Q: What does PBEsol give for Ga3Al2Sb5 (C2)?
A: The formation energy is -0.1 eV atom⁻¹.

Task: estimate the HSE06 result for Ca4YScS6 (C2/m).
Answer: formation energy -2.2 eV atom⁻¹